DFT results

## AgLiCl$_2$ (R$\bar{3}$m), (11$\bar{2}$0)-oriented surface, 3.7 Å film
PBEsol results
surface formation energy: 0.17 J/m2

## Au$_2$Pd (Cmcm), (001)-oriented surface, 4.1 Å film
PBE results
surface formation energy: 1.20 J/m2

## MoTa (Cmmm), (100)-oriented surface, 11.3 Å film
EAM (force field) results
surface formation energy: 2.49 J/m2

## ordered Nb$_{0.8}$Ta$_{0.2}$N (Amm2)
LDA results
remark: doubtful: it includes the strain energy of another functional's geometry
heat of formation: -1.56 eV/atom

## BiSb5Te9 (Cm), sheet, 2 layers
rev-vdW-DF2 results
direction-averaged hole mass m$_h$ (harmonic mean): 0.210 m_e

## HfO2 (P21212), N substituting for O (site 3 of 3), 12.5% N
HSE06@PBE results
remark: doubtful
calculated max. energy gap near E$_F$: 2.634 eV
expt.: undoped HfO2 (amorphous): band gap = 5.7 eV (electron energy loss spectroscopy)

## HgNa$_4$P$_2$ (R$\bar{3}$m), Si dopant on a P site, 1 in 8
AM05 results
remark: doubtful: it includes the strain energy of another functional's geometry
substitution energy: 1.95 eV

## ordered Hf$_{0.5}$Ti$_{0.5}$Si (Pmc2$_1$), Mn dopant on a Ti site, 1 in 8
MACE-MPA-0 (machine-learned potential) results
substitution energy: 1.64 eV

## Sb2SSeTe (R3m)
PET-MAD-S 1.6+D3(BJ) (machine-learned potential) results
cell volume per atom: 27.8 Å^3/atom

## InAlO$_3$ (R3c)
PBE results
heat of formation: -2.23 eV/atom

## ordered Hf$_{0.75}$Zr$_{0.25}$O$_2$ (I$\bar{4}$2m), neutral vacancy on the Hf sublattice (site 1 of 2), 24-atom cell, from the pure elements
PBEsol results
formation enthalpy: 17.04 eV

## CaB$_6$ (Pm$\bar{3}$m), (110)-oriented surface, 5.8 Å film
PBEsol results
surface formation energy: 3.04 J/m2

## TaPb$_2$YO$_6$ (Amm2)
r2SCAN results
direction-averaged hole mass m$_h$ (harmonic mean): 0.775 m_e

## Co2Ni2Si7Ge (Fmm2), In substituting for Si (site 1 of 5), 1 in 14
PBE results
substitution energy: 1.57 eV

## Co$_2$FeMn (Imm2)
PBE results
average DOS within approximately ±0.2 eV of the Fermi level: 0.789 states/eV per atom
mean carrier speed at the Fermi energy: 3.192 10⁵ m/s
electron spin polarization in an energy window around E$_F$: 9.05 %
maximum local spin moment: 2.756 μ_B

## Mo$_5$W (P4/mmm)
PBEsol results
unit-cell parameter a: 3.134 Å
c lattice constant: 9.415 Å
D$_{calc}$: 11.91 g cm⁻³
avg. NN distance r$_{NN}$: 2.714 Å
average bond length from W to its 8 closest atoms: 2.719 Å

## ilmenite-type MgSnO3 (R-3)
LDA results
cell volume per atom: 11.1 Å^3/atom

## TaTiBa$_2$O$_6$ (P4/mmm), neutral interstitial H, 30-atom cell
BLYP results
average DOS within approximately ±0.4 eV of the Fermi level: 0.176 states/eV per atom

## Cs4IBr3 (Im-3m)
PBE results
CBM effective mass: 0.32 m_e

## Zn$_3$Hg$_2$PbSe$_6$ (Cm), As dopant on a Se site (site 6 of 6), 16.7% As
PBE results
unit-cell parameter a: 15.21 Å
cell length b: 4.079 Å
c lattice constant: 11.53 Å
average distance from the dopant site to its 4 nearest neighbors: 2.505 Å
relative variation of the volume per atom: -0.360 %

## TaN (P$\bar{6}$m2), (11$\bar{2}$0)-oriented surface, 8.7 Å film
r2SCAN results
remark: doubtful: it includes the strain energy of another functional's geometry
surface formation energy: 3.50 J/m2

## luzonite-type Al$_{0.25}$Ga$_{0.75}$As
r²SCAN+D3(BJ) results
cell volume per atom: 22.6 Å^3/atom

## MgCaF$_4$ (P4/mmm)
HSE06@PBE results
calculated E$_g$: 8.33 eV

## Al$_2$Ti$_4$CN (P$\bar{3}$m1), Fe dopant on an Al site, 1 in 8
MACE-MPA-0 (machine-learned potential) results
substitution energy: 1.70 eV